DFT results

a single Zr adatom at a close-packed step of Pt(100); RPBE (remark: the same calculation in r2SCAN+rVV10 missed its lab check on barriers; the adatom is metastable, as it's lower once it enters or rearranges the surface); upper-terrace diffusion barrier (hopping): 1.331 eV; ledge diffusion barrier, hopping at the foot of the step: 0.777 eV; downhill hopping barrier across the step, from the upper edge: 1.610 eV; Ehrlich–Schwoebel barrier for hopping (step-descent saddle energy minus terrace saddle energy): 0.588 eV; step-descent barrier by exchange, from the upper step edge: 0.363 eV; Ehrlich–Schwoebel barrier for exchange (step-descent saddle energy minus terrace saddle energy): -0.659 eV
a single Ru adatom at an A step (with a square microfacet), with W in every third site of its edge, of Ru(0001); r2SCAN+rVV10 (remark: this method missed its lab check on barriers; the slab's magnetism may be an artefact; the added element's arrangement is assumed); upper-terrace diffusion barrier (hopping): 0.514 eV; ledge diffusion barrier, hopping at the foot of the step: 1.140 eV; downhill hopping barrier across the step, from the upper edge: 0.940 eV; Ehrlich–Schwoebel barrier for hopping (step-descent saddle energy minus terrace saddle energy): 0.225 eV; step-descent barrier by exchange, from the upper step edge: 0.572 eV; Ehrlich–Schwoebel barrier for exchange (step-descent saddle energy minus terrace saddle energy): -0.143 eV
lone Mo adatom on stepped Ag(111) at the B step (triangular microfacet); DFT (PBEsol) (remark: the same calculation in r2SCAN+rVV10 missed its lab check on barriers; the adatom is metastable, as it's lower once it enters or rearranges the surface); upper-terrace diffusion barrier (hopping): 0.023 eV; ledge diffusion barrier, hopping at the foot of the step: 0.320 eV; downhill hopping barrier across the step, from the upper edge: 0.534 eV; Ehrlich–Schwoebel barrier for hopping (step-descent saddle energy minus terrace saddle energy): 0.513 eV; step-descent barrier by exchange, from the upper step edge: 0.078 eV; Ehrlich–Schwoebel barrier for exchange (step-descent saddle energy minus terrace saddle energy): 0.057 eV
single Ti adatom at an A step (with a square microfacet) of Ir(111); r2SCAN+rVV10 (remark: this method missed its lab check on barriers); upper-terrace diffusion barrier (hopping): 0.427 eV; ledge diffusion barrier, hopping at the foot of the step: 0.722 eV; downhill hopping barrier across the step, from the upper edge: 0.766 eV; Ehrlich–Schwoebel barrier for hopping (step-descent saddle energy minus terrace saddle energy): 0.525 eV; step-descent barrier by exchange, from the upper step edge: 0.840 eV; Ehrlich–Schwoebel barrier for exchange (step-descent saddle energy minus terrace saddle energy): 0.599 eV